First-principles data

Formula; System; Theory; Remark; Result
bare monoclinic ZrO2(-111); "surface Zr atom (bonded to 6 O, and to Si of the adsorbate; 0.9 Å below the adsorbate-free surface's top heavy atom) beside reacted Si2H6 (split into SiH3 (on O) and SiH3 (on Zr)), coverage 0.75 per nm²"; r2SCAN+rVV10; other products may be lower; "shortest Zr–O bond length 2.12 Å; maximum Zr–O bond length 2.30 Å; Zr(surface)-Si(adsorbate) bond distance 2.85 Å"
α-cristobalite SiO2(101) surface with 4.9 single silanol groups per nm²; "Zr atom (in Cl3H2HfO3Zr; bonded to 3 O, and to 2 O of the surface) of the adsorbed product of the step Zr-O-H* + HfCl4 → Zr-O-HfCl3* + HCl (earlier: ZrCl4 binds at O-H and loses Cl as HCl, then H2O replaces the grafted group's Cl with OH, releasing HCl (three times)), adsorbed at an areal density of 0.61/nm²"; r2SCAN+rVV10; the product may have lower forms; "shortest Zr–O bond length 1.97 Å; maximum Zr–O bond length 2.11 Å; smallest r(Zr–O) to a substrate atom 1.94 Å; longest Zr–O bond length to the surface 2.30 Å; Δz above the uppermost heavy atom of the adsorbate-free surface 1.1 Å"